monoclinic hafnia, Zr–Y defect pair (Zr_Hf–Y_Hf), charge 0, spin 1/2, about C1 symmetry, nucleus: O with 3 Hf at 2.05 to 2.17 Å, 2.62 Å from the atom with the most spin by HSE06 hybrid DFT → ¹⁷O A-tensor eigenvalue of smallest magnitude -0.19 MHz, ¹⁷O principal hyperfine coupling constant (middle by magnitude) -0.33 MHz, ¹⁷O HFC principal value Aii (greatest in magnitude) -45.3 MHz, core-polarisation term of the isotropic ¹⁷O HFCC 12.7 MHz